Task: estimate the optB88-vdW//r²SCAN+rVV10 result for the reaction WOCl4 → WOCl3* + Cl* (with one of the surface's O pulled off it and onto the W in the product's settled form) on amorphous Al2O3 with 7.2 OH per nm² (1.11 nm² cell) (remark: not checked against measurements; one patch of a glass that a learned potential made; other bonds change too; the slab has a lower form).
Answer: adsorbed-product state energy with respect to the isolated reactants (with annealing of the surface) -2.11 eV